DFT results

DD-RSH-CAM predicts that an Ar(i) center in Bi3SbTe6 (space group R-3m, rhombohedral) (ordered phase of the alloy) has a shortest Ar–Te separation, defect charge 0 of 3.16 angstrom.